First-principles data

compound  system  functional  remark  minimum Al-Mo distance between adsorbate Al and surface Mo [Å]
AlMeCl2 adsorbed on bare Mo(110)  coverage 0.89 per nm², intact  rev-vdW-DF2  at best metastable, as a reacted form is lower in r2SCAN+rVV10  2.63